Computed values

With r2SCAN, we obtain for interstitial fluorine diffusion in Ti₂AlN (titanium aluminum nitride) (P6₃/mmc, no. 194) (at the highest saddle for diffusion in three dimensions, F next to 1 Al and 3 Ti, host N displaced off the lattice sites) a lowest of the three local vibrational mode energies of F (host atoms fixed) of 33 meV, an energy quantum of the second-highest of the three localised fluorine vibrations with the host held fixed of 44 meV and a highest F vibrational frequency ħω in the rigid-lattice approximation of 70 meV.